TaSbV2O10 [P4, no. 75], neutral vacancy on the O sublattice (site 3 of 4), 28-atom cell
functional: DFT-PBEsol
mean outward NN displacement Δr around the defect: 0.132 Å
maximum host-atom displacement Δr_max: 0.589 Å